ωB97X-D3(BJ) gives the product complex of the gas-phase ligand exchange Ir(acac)3 + AlH3 → IrH(acac)2 + AlH2(acac) (singlet; acac: acetylacetonate) a d(Al–O) for the bond formed by the reaction of 1.85 Å and a Mayer bond order for the aluminum–oxygen bond established in the course of the reaction of 1.42.